Formula	Case	Method	Remark	O 1s core ionization energy (relative to the vacuum level of the surface with no adsorbate, calibrated using one experimental peak) [eV]	Binding energy offset of the oxygen 1s photoemission peak from the substrate's own peak [eV]	O 1s BE shift from the substrate line (initial-state part only) [eV]	Final-state contribution to the O 1s core-level shift relative to the substrate peak [eV]
OH-terminated amorphous HfO2 (6.7 OH nm⁻²)	surface O atom (bonded to H and Hf, and to Al of the adsorbate; level with the adsorbate-free surface's top heavy atom) beside the adsorbed product of the step O-H* + AlCl3 → O-AlCl2* + HCl, adsorbed at a surface density of 0.84 × 10¹⁴ per cm²	r2SCAN ΔSCF on r2SCAN+rVV10 geometries	its lab check passed, but had no case like this; one small patch, and a learned potential made the glass; the product may have lower forms	537.38	3.03	1.41	1.62
OH-terminated amorphous SiO2 (4.1 OH nm⁻²)	surface O atom (bonded to Si, and to Mo of the adsorbate; 0.4 Å below the adsorbate-free surface's top heavy atom) beside the adsorbed product of the step O-H* + O-MoCl4* → (O)2MoCl3* + HCl (earlier: MoCl5 binds at O-H and loses Cl as HCl), adsorbed at a surface density of 0.69 × 10¹⁴ per cm²	r2SCAN ΔSCF on r2SCAN+rVV10 geometries	its lab check passed, but had no case like this; one small patch, and a learned potential made the glass; the surface is metastable, as it has a lower form; the product may have lower forms	537.99	-0.22	0.80	-1.02